* monoclinic Al5GaP4As2 (Cm), neutral As vacancy defect (next to 2 Al and 2 Ga), 36-atom cell, from the pure elements: LDA (remark: doubtful: it includes the strain energy of another functional's geometry) formation energy 3.5 eV
* cubic InPdZr6 (Pm-3), neutral Zr on the In site, 32-atom cell, from the pure elements: PBEsol formation energy 1.5 eV